Task: estimate the PBEsol at r2SCAN's lattice result for a nitrogen–gold defect pair (NSi–AuSi) in Si (elemental silicon) (Cs-symmetric defect, net charge +1).
Answer: N–Si separation averaged over 3 neighbours of the defect's nitrogen atom (64-site supercell, single-k-point sampling) 1.865 angstrom